Computed values

According to LAK on r2SCAN geometries, an O atom (bonded to 1 In and 2 Ga; 3.67 Å from the defect) at interstitial H (charge -1; as a hydroxyl; nearest metals Ga at 2.4 Å, Zn at 2.6 Å, In at 2.8 Å, In at 2.9 Å and Ga at 3.2 Å) in amorphous indium gallium zinc oxide with an atomic ratio of In:Ga:Zn = 1:4:1 (remark: such values missed their lab check; a learned potential made the glass; metals trap two of the electrons, and in HSE06 such forms are almost never as stable as charge +1) has an electric quadrupole coupling constant C_Q of the O-17 nucleus of 4.78 MHz.